Computed values

When the reaction Rh(C2H4)2(Cp)* → Rh(cyclo[CCHCHCHCH])(C2H4)2* + H* on Rh(211) precovered with 7.9 O per nm² (surface cell area 1.78 nm²) is calculated with harmonic transition-state theory on rev-vdW-DF2 (remark: this method missed its lab check on clean surfaces' barriers; the layer rearranges into a higher form than its reference, and a lower one may exist; an adsorbate's ring lies on the surface, and has nearly left its metal; an adsorbed state may be short-lived; the barrier may be too high, as the path starts above the reactants' lowest state; may be too fast, as any rise to the separated fragments isn't counted), the log10 of the forward rate constant in s⁻¹ at 200 °C is 3.7, the log10 of the forward rate constant in s⁻¹ at 300 °C is 5.4 and the log10 of the forward rate constant in s⁻¹ at 400 °C is 6.5.